lead calcium sulfide (PbCaS2) (R-3m, No. 166) by WC → elastic Debye temperature 296.4 K
CoNiAl2 (Pmc21) by DFT (PBEsol) → elastic Debye temperature 388.0 K
CdBePH (P3m1, No. 156) by DFT (PBEsol) → elastic Debye temperature 310.9 K
intermetallic SrYZn4 (Immm, No. 71) by DFT (PBEsol) → elastic Debye temperature 262.6 K